First-principles data

compound; space group; case; functional; remark; result
Ag3Zn3Al2; C2/m; -; MACE-MPA-0 (machine-learned potential); without LO-TO splitting; highest-frequency Γ mode without LO–TO splitting 243 cm^-1
CuAl₂; -; (010) film, approximately 8 Å thick, {110} in cubic notation; HISS+SOC; -; work function Φ 4.31 eV
HRhS₂; #31; sheet, 2 monolayers; HSE06+D3; -; "out-of-plane distance between the outermost atoms 13.96 Å; average layer-to-layer distance 7.859 Å"
Ag2CdSiS2Se2; C2; Mg substituting for Ag, 1 in 8; r²SCAN+D3(BJ)-ATM; -; "theoretical largest spacing between adjacent energy levels near the Fermi level 1.071 eV; theoretical highest occupied to lowest unoccupied eigenvalue gap 0.000 eV"
Sb₆S₂Te₇; #12; -; HSE12; -; theoretical energy gap 0.66 eV
AlCuTi(112̄0) surface; #187; film 6.3 angstroms in thickness; HSEsol; -; theoretical energy gap 0.00 eV
Al₃Ni₄Hf; #123; neutral Hf-site vacancy, relative to the pure elements, supercell of 32 atoms; MACE-MPA-0 (machine-learned potential); -; E_form 2.55 eV
Mo3S2SeTe3; Cm; -; r²SCAN+rVV10; -; "theoretical largest spacing between adjacent energy levels near the Fermi level 0.812 eV; theoretical highest occupied to lowest unoccupied eigenvalue gap 0.812 eV"
Mn₂La₂CGe₂(010) surface; #12; film 10.2 angstroms in thickness; DFT-HSE06; doubtful; work function Φ 3.47 eV
Cs2AgAuCl2Br4; I4/mmm; -; DFT-r2SCAN; -; average volume per atom 32.9 Å3/atom
Zr2TiIr2In3; Amm2; Ta substituting for Zr, 1 in 6; HSE12s; -; electronic density of states near the Fermi level (within about 0.4 eV) 0.328 states/eV per atom
CrGeO₄; #109; -; MS1; -; "electronic density of states near the Fermi level (within about 0.4 eV) 0.135 states/eV per atom; spin polarization near the Fermi level 93.55 %; max. atomic spin moment ms 2.087 μ_B"